First-principles data

Mn₄Fe₂InGa (space group Pmmm) was studied in DFT-PBEsol, where its bulk elastic modulus equals 138 GPa.
Within PET-OMat-S (machine-learned potential), CaIr₂Sn₇ (space group I4/mmm) is found to have a bulk elastic modulus of 79 GPa.
Within r²SCAN+rVV10, Mn₂Ir₄GaAl (space group P4/mmm) is found to have a bulk elastic modulus of 247 GPa.
CaLaSe₂ (space group P4/mmm) was studied in hybrid DFT (HSE06), where its bulk elastic modulus equals 63 GPa.
Within DFT (r2SCAN), Cs₂Rb₂Mg₄Sb₃As (space group I4mm) is found to have a bulk elastic modulus of 20 GPa.
Fe₆Sc₂N (space group P4/mmm) was studied in PET-OMat-S (machine-learned potential), where its bulk elastic modulus equals 125 GPa.
Within PET-OMat-S (machine-learned potential), Hf₃Co₄Ge₄ (space group Immm) is found to have a bulk elastic modulus of 168 GPa.
Within PET-OMat-S (machine-learned potential), BaCuZnGe₂ (space group I4̄m2) is found to have a bulk elastic modulus of 58 GPa.
TePCl (space group P3m1) was studied in PBEsol+D3, where its bulk elastic modulus equals 44 GPa.
Y₂TaNbPb₂ (space group P4̄m2) was studied in DFT (r2SCAN), where its bulk elastic modulus equals 95 GPa.
ordered InP₀.₂As₀.₈ (space group R3̄m) was studied in PET-OMAD-S (machine-learned potential), where its bulk elastic modulus equals 68 GPa.
ZrTaGaC (space group P3m1) was studied in MACE-MPA-0 (machine-learned potential), where its bulk elastic modulus equals 149 GPa.
Ba₃Pd₂P₄ (space group C2/m) was studied in PET-OMat-S (machine-learned potential), where its bulk elastic modulus equals 63 GPa.
Within MACE-MPA-0 (machine-learned potential), Y₃PS₂ (space group C2/m) (C2/m-type ordering) is found to have a bulk elastic modulus of 84 GPa.
Within CHGNet 0.3.0 (machine-learned potential), CrSO₆ (space group P4/mmm) is found to have a bulk elastic modulus of 106 GPa.
Within DFT-PBEsol, Ba₃ZnSe₄ (space group R3̄c) is found to have a bulk elastic modulus of 39 GPa.